The reaction Hf(NEtMe)4 → Hf(NEtMe)3* + NEtMe* (with further changes of bonds, opening one of the surface's Si-O bonds; Hf(NEtMe)4 = tetrakis(ethylmethylamido)hafnium) on dried a-SiO2 substrate with strained Si exposed at the surface and free OH at 1.4 groups/nm² (supercell area of 1.45 nm²) was studied in ωB97M-V//r²SCAN+rVV10 (remark: not checked against measurements; one patch of a glass that a learned potential made; other bonds change too; the slab has a lower form), where its energy change from isolated reactants to adsorbed products, surface annealed equals -6.21 eV.
the reaction Si(CH3)3(OH)* → Si(CH3)3* + OH* on Mo(110) was studied in optB88-vdW//rev-vdW-DF2 (remark: not checked against measurements), where its reaction energy at infinite separation of the adsorbed species equals -0.60 eV.
Within r²SCAN+rVV10, the reaction MoO2Cl2 → MoO2Cl* + Cl* on bare CoSi2(111), ending in a Si-Co-Si trilayer (1.10 nm² cell) (remark: not checked against measurements; other bonds change too) is found to have an energy of the adsorbed products relative to the separated reactants of -3.38 eV.
Within optB88-vdW//r²SCAN+rVV10, the reaction AlMe3 → AlMe2* + Me* (AlMe3 = trimethylaluminium) at a full inhibitor layer of (dimethylamino)trimethylsilane (bound by SiMe3(NMe2) → SiC5H14N* + ½ H2; 1.9 per nm²) on clean ruthenium (0001) surface (supercell area of 1.57 nm²) (remark: not checked against measurements; other bonds change too; the inhibitors move aside, over an unknown barrier) is found to have an energy of the adsorbed products relative to the separated reactants of -1.43 eV.
the bond scission of adsorbed NBN that gives BN* and N* on iridium (211) was studied in r²SCAN+rVV10//rev-vdW-DF2 (remark: not checked against measurements), where its reaction energy at infinite separation of the adsorbed species equals -1.12 eV.
Within rev-vdW-DF2//r²SCAN+rVV10, the reaction O-H* + MoO2Cl2 → O-MoO2Cl* + HCl at a full inhibitor layer of butanethiol (bound by BuSH + OH* → C4H9S* + H2O; 3.0 per nm²), less one molecule per cell, on hydroxylated m-ZrO2(-111) with 4.5 × 10¹⁴ bridging OH/cm² (supercell area of 1.33 nm²) (remark: not checked against measurements; the separated products may be too high) is found to have an overall energy change of reaction from isolated reactants to isolated products of -0.34 eV.
Within rev-vdW-DF2, the reaction Ti(CH3C(CH3)O)* → Ti* + CH3C(CH3)O* on Si-terminated C54-TiSi2(111) (remark: this method puts whole depositions too far uphill) is found to have a reaction energy at infinite separation of the adsorbed species of 0.83 eV.
Within rev-vdW-DF2//r²SCAN+rVV10, the reaction [CH2O3S]H* + RuO4 → [CH2O3S]ORuO2(OH)* at a full inhibitor layer of methanesulfonic acid (bound by MeSO3H + NH2* → CH3SO3* + NH3; 3.4 per nm²), less one molecule per cell, on amorphous Si3N4 with 4.3 NH2 and 4.3 NH per nm² (1.16 nm² cell) (remark: not checked against measurements; its edge-sharing tetrahedra may be unusually reactive; one patch of a glass that a learned potential made; the slab has a lower form) is found to have an energy of the adsorbed products relative to the separated reactants of -0.68 eV.
the MoSi2(10-11) surface reaction SiF2CH3* → SiFCH3* + F* (hexagonal crystal structure, Si-terminated slab) was studied in optB88-vdW//rev-vdW-DF2 (remark: not checked against measurements), where its reaction energy at infinite separation of the adsorbed species equals -0.17 eV.
The reaction B-N + NH3 → B-NH2 + H-N of one molecule with one B-N bond in Si28B24N54C8H10 model of amorphous SiBCN with 8 at.% hydrogen (at one reaction site screened for a low transition-state energy, with a 1.46 Å bond, first shell of attacked B: 1 N and 2 C, of leaving N: 1 B and 2 Si at 98° and 130° from that bond) was studied in rev-vdW-DF2 on r²SCAN+rVV10 geometries (remark: the same calculation in r2SCAN+rVV10 missed its lab check on reaction energies; the glass is a bond-switching model; this glass's gap and easiest reactions may be those of defects; the attacked bond doesn't fully break), where its Δ_rE relative to the infinitely separated molecule and glass, negative if exoergic equals -0.59 eV.
the reaction WH2Cp2* + O* → WH2(cyclo[CCHCHCHCH])(Cp)* + OH* on W(110) was studied in r²SCAN+rVV10//rev-vdW-DF2 (remark: this method puts whole depositions too far uphill), where its reaction energy at infinite separation of the adsorbed species equals 0.50 eV.
The reaction Ru(tmm)(CO)3 → Ru(tmm)(CO)2* + CO* (Ru(tmm)(CO)3 = tricarbonyl(trimethylenemethane)ruthenium) at a full inhibitor layer of methanesulfonic acid (bound by MeSO3H → CH3SO3* + ½ H2; 5.4 per nm²), less one molecule per cell, on clean copper (111) surface (supercell area of 1.48 nm²) was studied in optB88-vdW//r²SCAN+rVV10 (remark: not checked against measurements; the inhibitors move aside, over an unknown barrier; the reference layer relaxed to a lower form), where its energy of the adsorbed products relative to the separated reactants equals 0.33 eV.